Relaxed structures from a DFT study of one impact of a neutral 5 eV O atom on a rearranged form of amorphous SiO2 with F; incident along the normal, on a line that passes 0.56 Å from F 1.4 Å below the top and 0.92 Å from Si 2.3 Å below the top

They can include metastable forms, forms that only their symmetry keeps from distorting, and reference structures, such as a clean host or a free molecule. Many lattices were held, and may come from another functional. Learned potentials proposed many of the starting structures, and made any amorphous part.

A slab after an impact (12 F, 12 H, 109 O and 58 Si atoms), relaxed in r2SCAN with the first 38 atoms held:
191
Lattice="11.8639 12.0409 0 -12.2324 12.0409 0 0 0 24.7" pbc="T T F"
H -5.553 8.504 2
H 6.495 8.504 2
H 1.397 2.37 2.221
H -0.609 11.547 2.235
H 1.212 14.411 2.221
H -6.341 16.294 2.189
H 5.707 16.294 2.189
H -0.793 23.588 2.235
O 0.269 11.59 2.618
O 0.085 23.631 2.618
O 0.771 2.226 2.933
O 0.587 14.267 2.933
O -4.071 15.686 3.092
O 7.977 15.686 3.092
H -1.415 4.226 3.212
H -1.599 16.267 3.212
Si -5.477 8.685 3.449
Si 6.571 8.685 3.449
Si -5.627 15.999 3.436
Si 6.421 15.999 3.436
O -4.856 10.182 3.744
O 7.192 10.182 3.744
Si -11.461 12.805 3.654
Si 0.587 12.805 3.654
H 2.94 4.14 3.884
H 2.756 16.181 3.884
Si -2.604 3.98 4.027
Si -2.789 16.021 4.027
O -4.499 7.546 4.092
O -6.972 8.57 4.086
O 5.076 8.57 4.086
O -6.291 14.709 4.147
O 5.757 14.709 4.147
O -4.683 19.587 4.092
O -9.996 12.446 4.21
O 2.052 12.446 4.21
O -5.744 17.223 4.481
O 6.304 17.223 4.481
O -3.184 12.219 4.511
O 8.846 12.179 4.518
O -0.406 0.814 4.758
O -2.952 5.394 4.786
O -0.566 12.871 4.786
O -3.134 17.436 4.783
O -2.346 2.659 4.916
O -2.478 14.728 4.933
Si -4.369 6.178 4.974
Si 7.896 10.944 5.002
Si -4.113 10.957 4.98
Si -4.549 18.22 4.965
O -8.135 10.73 5.115
O 3.855 10.686 5.112
Si -2.081 13.192 5.229
Si 9.947 13.171 5.21
Si 2.733 4.252 5.299
Si 2.586 16.356 5.296
Si -7.691 9.209 5.415
Si 4.307 9.165 5.396
Si -8.987 12.075 5.437
Si 3.07 12.07 5.431
O 2.416 5.79 5.64
O -7.891 13.245 5.645
O 4.18 13.236 5.649
Si -7.066 14.626 5.595
Si 5.002 14.626 5.602
O 2.41 17.916 5.623
O 2.963 8.321 5.734
O -3.06 9.998 5.782
O 1.551 3.325 5.932
O 8.857 9.94 5.857
O 1.32 15.56 5.928
O 3.977 15.831 5.916
O -8.069 15.852 5.9
O 2.835 20.439 5.851
O -5.268 11.457 6.036
O 6.721 11.474 6.016
O -4.726 18.473 6.538
O -4.545 6.413 6.556
Si 2.756 6.994 6.638
O 5.323 8.935 6.678
O -6.637 9.017 6.677
Si 2.699 19.063 6.698
O -9.838 11.893 6.808
O 2.229 11.891 6.804
O 9.946 13.065 6.836
O -6.052 14.777 6.835
O 6.065 14.862 6.795
O -2.095 13.103 6.862
O -0.686 3.326 7.311
O -0.884 15.428 7.326
Si 0.927 3.29 7.436
Si -2.859 9.74 7.374
Si 0.728 15.401 7.431
O 4.132 18.796 7.45
O 4.149 6.722 7.45
Si 9.046 9.768 7.462
O -3.528 15.291 7.463
O 8.571 15.268 7.527
Si 6.748 11.578 7.644
Si -1.918 2.385 7.747
O 1.534 7.161 7.691
O -2.933 8.158 7.66
Si -5.193 11.541 7.667
Si -2.131 14.495 7.742
O 1.481 19.166 7.768
O -3.248 20.25 7.82
O -1.407 10.222 7.881
Si -4.912 14.589 7.931
Si 7.153 14.603 7.932
O -1.758 22.381 7.935
Si -4.047 7.03 7.959
Si 5.109 7.936 7.964
Si -6.842 8.018 7.97
O 7.379 13.003 8.05
Si -4.3 19.042 7.981
O -4.637 12.999 8.071
O 1.255 14.027 8.073
O 1.44 1.96 8.189
O -4.081 10.469 8.174
O 7.775 10.462 8.215
Si 1.789 12.514 8.232
O 1.374 4.598 8.28
O 5.285 11.454 8.324
Si -10.265 12.469 8.267
O -6.623 11.348 8.411
O 1.202 16.62 8.383
O 6.506 7.446 8.614
O -5.42 7.598 8.615
Si 0.966 6.087 8.775
O 0.583 11.639 8.847
Si 0.818 18.127 8.828
O -0.796 18.323 8.818
O -0.64 6.263 8.918
O -11.481 11.583 8.881
O -3.485 18.025 8.937
O -3.287 6.043 9.003
O -7.721 8.73 9.116
O 4.309 8.725 9.115
Si -0.739 10.815 9.234
O -8.936 12.459 9.2
O 3.066 12.523 9.228
O -1.765 1.961 9.291
O -2.048 14.182 9.32
Si -0.968 22.824 9.282
O -5.283 15.065 9.437
O 6.76 15.065 9.438
Si -7.495 11.904 9.688
Si 4.504 11.945 9.679
Si -2.103 18.178 9.767
Si -1.944 6.315 9.872
O -1.863 11.678 10.014
O -0.601 21.498 10.142
O 1.675 6.345 10.202
O -0.289 9.613 10.226
O 10.253 11.623 10.231
O 1.44 18.363 10.306
F -1.771 3.998 10.412
O -6.648 13.05 10.443
O 5.39 13.052 10.444
Si -2.403 13.12 10.482
Si 9.644 13.084 10.54
F -1.966 16.862 10.62
O -1.989 7.671 10.749
Si -7.915 9.123 10.665
Si 4.137 9.135 10.659
O 4.274 10.738 10.736
Si -5.357 13.995 10.669
Si 6.686 13.988 10.662
O -7.772 10.725 10.766
O -3.986 13.136 10.814
O 8.04 13.096 10.774
O -2.15 19.43 10.785
O -1.854 5.238 11.139
O 2.705 8.626 11.174
O 2.514 20.652 11.177
Si -1.134 20.557 11.344
Si -0.857 8.645 11.388
Si 1.833 7.307 11.487
F -6.822 8.444 11.573
F 5.229 8.459 11.569
Si 1.603 19.377 11.558
F -1.617 13.505 11.789
F -1.57 1.583 11.868
O 0.377 7.794 12
F -5.553 14.794 12.006
F 6.508 14.789 12
O 0.151 19.883 12.052
F -1.927 21.383 12.419
F -1.558 9.464 12.535
F 2.585 6.466 12.585
F 2.299 18.61 12.742
